DFT results

Formula & Space group & Method & Remark & Result \\
\hline
SnGeSi2 & I-42d & r2SCAN+rVV10 & - & energy of formation 0.10 eV/atom \\
TlScS$_2$ & R-3m, rhombohedral & DFT (r2SCAN) & no self-trapped carrier was found & hole self-trapping energy 0.00 eV \\
Ti$_3$SnO$_8$ (100) surface & Cmmm, orthorhombic & band alignment in G0W0 (on r2SCAN's bands) & edges about 0.5 eV deeper on a face of like energy & ionisation energy by G0W0 at the most stable face 8.06 eV; electron affinity by G0W0 at the most stable face 4.60 eV \\
Hf$_2$Pt$_9$Cd & P4/mmm, tetragonal & DFT (r2SCAN) & - & density 19.18 g/cm³; energy above competing phases 0 meV/atom; cohesive energy 6.29 eV/atom; states at Fermi level 0.61 per eV per atom \\
LaTh$_4$N$_5$ (001) surface & I4/m, tetragonal & r2SCAN+rVV10 & - & surface energy 1.25 J/m2 \\
Ru5Si3 & Pbam & the RPA on the rivals' mixture (on r2SCAN's orbitals) & - & energy above the rivals' mixture by the RPA 69 meV per atom \\
Sr$_8$Ta$_{15}$PO$_{48}$ & P1, triclinic & HSEsol & - & computed band gap with spin-orbit coupling 4.57 eV; density 7.69 g/cm³; energy above competing phases 42 meV/atom \\
InZr$_4$Se$_8$ & R-3m, rhombohedral & DFT (r2SCAN) & - & energy of formation -1.45 eV/atom \\
Nb$_3$Ir$_5$ & Amm2, orthorhombic & DFT (r2SCAN) & - & energy of formation -0.58 eV/atom \\
Ho8Cr7O28(SO4) & I222 & r2SCAN+U & - & shear modulus 52 GPa; Young's modulus 138 GPa \\
ZrNbCo$_4$ & F-43m, cubic & DFT (r2SCAN) & - & volume 13.4 Å³/atom \\
Lu$_2$ZrO$_5$ & Cmcm, orthorhombic & G₀W₀@r2SCAN (with r2SCAN's spin-orbit coupling added) & - & computed least direct gap by G0W0 with spin-orbit coupling 6.30 eV; computed excess of the least direct gap over the band gap by G0W0 with spin-orbit coupling 0.20 eV \\